First-principles data

CuCd2InS4 (I-42m) was studied in r²SCAN, where its volume equals 23.2 Å³/atom.
HfZr3N2 (Amm2) was studied in r²SCAN, where its lowest optical phonon at the zone centre (negative if imaginary) equals 42.51 cm⁻¹.